Computed values

At the r²SCAN+U level, LaMoO₄ (P4/nmm) shows an E_form of -2.70 eV/atom.
According to r²SCAN+rVV10, YScTe₃ (R3̄) has an E_form of -1.51 eV/atom.
According to r²SCAN+U, MgMnScO₄ (P4₃) has an E_form of -2.98 eV/atom.
According to r²SCAN+rVV10, Ba2Sr4Pb2NF (Cmmm) has an E_form of -1.29 eV/atom.
At the r²SCAN+U level, MgCd₂FeSn₂O₈ (C2/m) shows an E_form of -1.89 eV/atom.
According to r²SCAN, Ti₂Pt₃Ag (Pmm2) has an E_form of -0.82 eV/atom.
At the r²SCAN+U level, Co₈(AsPO₇)(P₂O₇)₃ (P1) shows an E_form of -2.04 eV/atom.
According to r²SCAN, Fe3ReO8 (P1) has an E_form of -1.49 eV/atom.
At the r²SCAN level, GeIrO₄ (P2₁/c) shows an E_form of -1.35 eV/atom.
According to r²SCAN, AlB2-type TaB2 (P6/mmm) has an E_form of -0.68 eV/atom. Experiment gives it a formation enthalpy of -209.2 kJ/mol, or -0.72274 eV/atom (298 K).
According to r²SCAN+rVV10, Bi₄Te₅ (P3̄m1) has an E_form of -0.15 eV/atom.
According to r²SCAN, BaBeB5 (P4mm) has an E_form of -0.21 eV/atom.
At the r²SCAN level, PdSi₆ (P3m1) shows an E_form of -0.11 eV/atom.
According to r²SCAN, Ti₁₇CrAl₆ (Amm2) has an E_form of -0.27 eV/atom.
At the r²SCAN level, LaAl₄Si₃ (P3̄) shows an E_form of -0.21 eV/atom.
At the r²SCAN+rVV10 level, Ca2PbTe3 (I4/mmm) shows an E_form of -1.44 eV/atom.